G0W0@ωB97X-D3(BJ)//ωB97X-D3(BJ) predicts that gaseous As(NH2)3 (name: triaminoarsine) (remark: not checked against measurements) has a binding energy of occupied level 10 (counted from the highest, with levels of like energy grouped) of 26.2 eV and a binding energy of occupied level 11 (counted from the highest, with levels of like energy grouped) of 27.5 eV.
G0W0@ωB97X-D3(BJ)//ωB97X-D3(BJ) predicts that gaseous SiOCl2 (name: dichlorooxosilicon) (remark: not checked against measurements) has a binding energy of occupied level 10 (counted from the highest, with levels of like energy grouped) of 26.5 eV, a binding energy of occupied level 11 (counted from the highest, with levels of like energy grouped) of 27.2 eV and a binding energy of occupied level 12 (counted from the highest, with levels of like energy grouped) of 29.2 eV.